ordered Ba₀.₅Ca₀.₅Si₂ (space group P6/mmm, No. 191), 1 + 1 superlattice by vdW-DF → computed band gap E_g 0.0 eV
SnAt₂, 2D sheet, two layers, turned 180°, At over Sn by HSE06 → computed direct band gap 2.040 eV